Crystal	Symmetry	System	Theory	Remark	Result
Hf0.5Zr0.5O2/SiO2 on Si(001)	-	O atom (bonded to 1 Si at 1.61 Å and 1 Zr at 1.98 Å with an angle of 145°; 4.9 Å from the defect's centre; 0.4 Å into the amorphous SiO2 from the SiO2/Hf0.5Zr0.5O2 interface nearest the channel's lower face) at interstitial H (charge -1; 2.2 Å into the amorphous SiO2 from the SiO2/Hf0.5Zr0.5O2 interface nearest the channel's lower face) in a stack	PBEsol ΔSCF on HSE06 geometries	atoms' shifts narrowly missed their lab check; one small model of the interface; without the defect, a final state kept from drawing electrons into an empty level	core-level O 1s binding-energy shift (relative to the same atom without the defect) -0.14 eV; initial-state part of the O 1s shift (relative to the same atom without the defect) -0.14 eV; final-state (screening) part of the O 1s shift (relative to the same atom without the defect) 0.00 eV
amorphous HfO2 on amorphous InGa3Zn2O8	-	O atom (bonded to 1 Zn at 2.06 Å and 3 Hf at 2.15 to 2.20 Å; 4.7 Å from the defect's centre; 2.6 Å into the amorphous HfO2 from the interface) at an O vacancy (charge +2; 5.8 Å into the amorphous HfO2 from the interface) in a stack	r²SCAN ΔSCF on HSE06 geometries	atoms' shifts narrowly missed their lab check; one small model of the interface	core-level O 1s binding-energy shift (relative to the mean line inside the amorphous HfO2 without the defect) 0.98 eV
hafnium silicate (HfSiO4)	I41/amd	Vac_O-Vac_O associate, charge +2, atom: O with 1 Si at 1.66 Å and 2 Hf at 2.09 to 2.27 Å, 2.4 Å from the defect	HSE06 ΔSCF on r²SCAN geometries	such values missed their lab check	core-level O 1s binding-energy shift (relative to the perfect crystal) 0.96 eV
bare (111) slab of bixbyite-phase Y2O3	-	O atom (in CHO2; bonded to C, and to 2 Y of the surface) of reacted HCOOH (split into CHO2 (on Y) and H (on O)), coverage = 0.52/nm2	HSE06 ΔSCF on r²SCAN+rVV10 geometries	not checked against measurements; other products may be lower	core-level O 1s binding-energy shift (relative to O bonded to C in gaseous HCOOH) -1.84 eV